monoclinic silver(II) fluoride (P21/c, No. 14) / revPBE / electronic density of states near the Fermi level (within about 0.2 eV) 0.518 states/eV per atom
trigonal Ag2Ga2Se3Te (P3m1, No. 156) / DFT (LDA) / electronic density of states near the Fermi level (within about 0.2 eV) 0.474 states/eV per atom
orthorhombic MnCoB2 (Pmn21, No. 31) / DFT (PBEsol) / electronic density of states near the Fermi level (within about 0.2 eV) 0.511 states/eV per atom / spin polarization P close to the Fermi level -45.38 % / largest on-site spin moment 1.742 μB
orthorhombic MnFePtCo5 (Pmmm, No. 47) / DFT (PBE) / electronic density of states near the Fermi level (within about 0.2 eV) 1.138 states/eV per atom / spin polarization P close to the Fermi level -52.14 % / largest on-site spin moment 3.029 μB
tetragonal Sr2RhO2S2 (I4/mmm, No. 139) / DFT (PBE) / electronic density of states near the Fermi level (within about 0.2 eV) 0.711 states/eV per atom / spin polarization P close to the Fermi level -51.55 % / largest on-site spin moment 0.607 μB
tetragonal Ba2TiTaO6 (P4/mmm, No. 123) / DFT (PBE) / electronic density of states near the Fermi level (within about 0.2 eV) 0.243 states/eV per atom / spin polarization P close to the Fermi level 4.59 % / largest on-site spin moment 0.115 μB
tetragonal Mg2PdAg (P4/mmm, No. 123) / DFT (PBEsol) / electronic density of states near the Fermi level (within about 0.2 eV) 0.343 states/eV per atom / average v_F 9.519 10⁵ m/s
ThRu2 (Fd-3m), -1% biaxial strain in the (001) plane / DFT (r2SCAN) (remark: doubtful: the average over energy may be far from the value at the Fermi level itself, and can even change the other way) / electronic density of states near the Fermi level (within about 0.2 eV) 1.172 states/eV per atom